DFT results

PBEsol+D3(BJ) run on AlPN2 (space group P-6m2, #187) finished: N(E) within ~0.2 eV of EF = 0.381 states/eV per atom
AM05 run on NbSi2C2Sn (space group Imm2, #44), under an applied pressure of 3 GPa finished: N(E) within ~0.2 eV of EF = 0.442 states/eV per atom